rev-vdW-DF2 predicts that a bilayer of α-In2Se3-type In2S3 (fourfold side down) on α-In2Se3-type In2S3 (fourfold side up) in AcBbA AbBcA stacking (under a vertical pressure of 4 GPa, sites lettered from the bottom, anions in capitals) (remark: not checked against measurements; a layer's own planes slip at some shifts, so it may keep its form only by symmetry) has an energy (enthalpy) relative to AcBbA BcCaB stacking of 329.03 meV per unit cell and an interlayer spacing d (between the facing atomic planes) of 3.246 angstrom.